Computed values

rev-vdW-DF2 with HSE06 band edges predicts that Al substituting for Ga in α-gallium oxide (μi = μi(pure element) for every species) (remark: not checked against measurements) has a formation energy with the Fermi level at midgap of -3.05 eV and a q minimizing the formation energy E_f(q) at EF = Eg/2 above the VBM of 0.00 e.
rev-vdW-DF2 with HSE06 band edges predicts that B substituting for Ga in CuAu-I Ga0.5Al0.5As (ordered alloy, elemental reference states for all atomic chemical potentials) (remark: not checked against measurements) has a formation energy with the Fermi level at midgap of 1.41 eV and a q minimizing the formation energy E_f(q) at EF = Eg/2 above the VBM of 0.00 e.
rev-vdW-DF2 with HSE06 band edges gives the W interstitial in InN (indium nitride) (μi = μi(pure element) for every species) (remark: an unsure finite-size correction; a lower state may be missing; the guest may have taken a host atom's site; not checked against measurements) a formation energy with the Fermi level at midgap of 1.30 eV and a q minimizing the formation energy E_f(q) at EF = Eg/2 above the VBM of 6 e.
rev-vdW-DF2 with HSE06 band edges gives the F interstitial in bixbyite scandium oxide (μi = μi(pure element) for every species) (remark: a lower state may be missing; not checked against measurements) a formation energy with the Fermi level at midgap of -2.64 eV and a q minimizing the formation energy E_f(q) at EF = Eg/2 above the VBM of -1 e.